Computed values

Task: estimate the r2SCAN meta-GGA result for a substitutional Sb impurity at the S site in galena (lead(II) sulfide) (space group Fm-3m) (1/16 substitution) (remark: doubtful: it includes the strain energy of another functional's geometry).
Answer: ΔE_sub 2.3 eV

Task: estimate the PET-MAD-S 1.6 (machine-learned potential) result for a (10-10)-oriented surface of rhombohedral ordered Ta0.5Nb0.5C (space group R-3m) (3.6 Å thick layer).
Answer: surface energy γ 3.0 J m⁻²

Q: What does GGA-PBE give for Sn substituting for In in InGaO3 (space group R32) (1 in 8)?
A: The ΔE_sub is 0.6 eV.

Task: estimate the GGA-PBE result for As substituting for Ge in HfGe (space group P-3m1) (5.56% As).
Answer: unit-cell parameter a 3.524 Å, lattice parameter c 7.650 Å, ⟨dNN⟩ (dopant site, 3-fold coordination) 2.522 Å and lattice volume change on a per-atom basis -0.008 %

Q: What does PBE0@PBE give for monoclinic ordered Sn0.5Ge0.5Se0.5Te0.5 (space group Pm)?
A: The calculated Eg^dir is 1.567 eV.

Q: What does GGA-PBE give for monoclinic LuGa3O6 (space group Cm)?
A: The formation enthalpy is -2.3 eV per atom.

Task: estimate the DFT-LDA result for the (11-20) surface of CoNiSi2As2 (space group R3m) (4.1 Å film).
Answer: density of states N(E) averaged over approximately EF ± 0.2 eV 0.403 states/eV per atom

Q: What does PW91 give for a neutral Zr vacancy in cubic barium zirconate (simulation box of 40 atoms) (remark: doubtful: the moment doesn't fit the electron count, so bands are partly filled on this k-mesh)?
A: The net μ_spin per cell is 2.994 μ_B and the maximum local spin moment is 0.375 μ_B.

Task: estimate the SevenNet-l3i5 (machine-learned potential) result for CoNiGeSi (space group P21/m).
Answer: V/N 13 Å3/atom

Q: What does GGA-PBEsol give for TaNbAsP (space group Imm2)?
A: The V/N is 16 Å3/atom.

Q: What does GGA-PBE give for SiC (space group Pm)?
A: The calculated density is 3.017 g/cm³, the mean distance to the closest neighbouring atom is 1.801 Å, the unit-cell parameter a is 5.605 Å, the b is 3.019 Å, the lattice parameter c is 10.44 Å and the β (conventional cell) is 90.45 degrees.
Experimentally, SiC (4-layer polytype, P63mc) has a density of 3.2 g/cm³ (ceramic, sintered, mixed 4H/6H, powder with 1.69 wt% O).

Task: estimate the r2SCAN meta-GGA result for rhombohedral ordered CdHf0.5Zr0.5O3 (space group R3) (remark: doubtful: it includes the strain energy of another functional's geometry).
Answer: energy relative to the composition-weighted average of CdZrO3 and CdHfO3 in their R3c forms 0.508 meV/atom